melt-quenched amorphous SnO2–Ga2O3–ZnO (60.6 mol% SnO2, 29 mol% Ga2O3, 10.3 mol% ZnO) / r2SCAN+rVV10 (remark: a learned potential made the glass; this method failed its lab check; its conductivities tend to be low) / AF thermal conductivity at 600 K 0.978 W m-1 K-1